Simulation summary

Crystal & Case & Functional & Remark & Result \\
\hline
Cu(111) (clean surface) & surface Cu atom (bonded to H and 9 Cu, and to Si of the adsorbate; 0.1 Å above the adsorbate-free surface's top heavy atom; one of 2 alike) beside intact adsorbed SiH3Me, coverage 1.14 per nm² & r²SCAN on r²SCAN+rVV10 geometries & - & ground-state partial charge on Cu from Bader analysis -0.01 e; Cu Bader charge (core-hole state, incl. hole charge) 0.50 e \\
bare Ru(0001) slab & tricarbonyl(1,3-cyclohexadiene)ruthenium adsorbed on a full inhibitor layer of trimethoxy(propyl)silane (bound by Si(nPr)(OMe)3 → SiC6H15O3* + ½ H2; 1.9 per nm²), 1.57 nm² cell & transition-state theory on optB88-vdW//r²SCAN+rVV10 & not checked against measurements; it binds more strongly between the inhibitors; with estimated vibrations & E_a(molecular desorption, 250 °C) in the Arrhenius rate law 0.72 eV; log10 of the rate constant for non-dissociative desorption in s⁻¹ at 150 °C 9.4; log10 of the rate constant for non-dissociative desorption in s⁻¹ at 250 °C 11.1; log10 of the rate constant for non-dissociative desorption in s⁻¹ at 350 °C 12.2 \\
H-occupied O vacancy in amorphous Ga-Zn oxide with Ga:Zn = 1:5 & mean over 6 sites with 1 Ga + 3 Zn around the site & HSE & a learned potential made the glass; not checked against measurements; leaves out levels buried in the valence band; some of its traps are shallow in r2SCAN, and may ionise in a larger cell & occupied defect Kohn–Sham eigenvalue relative to the CBM, charge -1 -1.15 eV \\
amorphous HfO2 with 6.7 OH per nm² & surface O atom (bonded to H and Hf, and to Ga of the adsorbate; donating an H bond to O; 1.3 Å below the adsorbate-free surface's top heavy atom) beside intact adsorbed GaEt3, coverage 0.84 per nm² & r²SCAN ΔSCF on r²SCAN+rVV10 geometries & its lab check passed, but had no case like this; one small patch, and a learned potential made the glass & oxygen 1s ionisation energy referred to the adsorbate-free surface's vacuum level after calibration against a single measured line 535.63 eV; O 1s CLS relative to the substrate component 1.28 eV; initial-state contribution to the O 1s core-level shift relative to the substrate peak 0.49 eV; screening component of the substrate-referenced oxygen 1s binding-energy shift 0.79 eV \\
the gas-phase dissociative electron attachment e⁻ + Al(SH) → Al⁻ + SH & - & ωB97M-V//ωB97X-D3(BJ) & not checked against measurements & thermodynamic energy threshold E_thr at 0 K 3.66 eV \\
ferroelectric LiTaO₃ & carbon on the oxygen site & r²SCAN with HSE06 band edges & a further charge may be stable & maximum stable charge state 4 e; lowest stable charge state q -2 e \\
amorphous multicomponent oxide with In, Ga and Zn cations in a mole ratio of 2:1:1 & O atom (bonded to 1 In, 1 Ga and 2 Zn; 2.90 Å from the defect) at interstitial H (charge -1; as H on metal; nearest metals Zn at 1.7 Å, In at 1.9 Å, In at 2.6 Å, Zn at 2.7 Å and In at 3.0 Å) & HSE06 on r²SCAN geometries & such values missed their lab check; a learned potential made the glass; usually not the lowest form at this charge & ¹⁷O QCC (C_Q) 4.01 MHz \\
surface reaction CO₂* → CO* + O* on the Al-terminated γ-TiAl(110) surface & - & harmonic transition-state theory on optB88-vdW//rev-vdW-DF2 & the same calculation in rev-vdW-DF2 missed its lab check on barriers & log₁₀ of the forward rate constant k_f (s⁻¹) at 200 °C 13.0; log₁₀ of the forward rate constant k_f (s⁻¹) at 300 °C 13.1; log₁₀ of the forward rate constant k_f (s⁻¹) at 400 °C 13.1; log10 of the reverse rate constant in s⁻¹ at 300 °C, per site at unit coverages -3.0; log10 of the reactive sticking coefficient at 300 °C 0.0 \\
reaction MoCl* + H* → Mo* + HCl* on Si-terminated Mo₅Si₃(110) & - & rev-vdW-DF2 & this method puts whole depositions too far uphill & reaction energy at infinite separation of the adsorbed species 2.50 eV \\
gas-phase dissociative ionization e⁻ + HfCl2(NEt2) → HfCl(NEt2)⁺ (rearranged) + Cl + 2 e⁻ & - & r²SCAN-D4//ωB97X-D3(BJ) & not checked against measurements & thermodynamic energy threshold E_thr at 0 K 11.29 eV \\
isolated neutral N–Ne diatomic system & lowest electronic state found, the interaction energy over the bare nuclei's repulsion & scalar-relativistic r²SCAN & not checked against measurements & screening function of the repulsive pair potential at 0.7 Å 0.0426; screening function of the repulsive pair potential at 0.8 Å 0.0287; screening function of the repulsive pair potential at 0.9 Å 0.0200; screening function of the repulsive pair potential at 1 Å 0.0146; screening function of the repulsive pair potential at 1.1 Å 0.0111; screening function of the repulsive pair potential at 1.2 Å 0.00896 \\
gas-phase reaction TaEt5 + NH3 → TaEt4(NH2) + C2H6 & - & ωB97M-V//PBE0-D3(BJ) & not checked against measurements & enthalpy of reaction at 298 K -109.7 kJ/mol; ΔG_rxn at 298 K and 1 bar -118 kJ/mol; ΔG_rxn at 500 K and 1 bar -121 kJ/mol; ΔG_rxn at 700 K and 1 bar -124 kJ/mol \\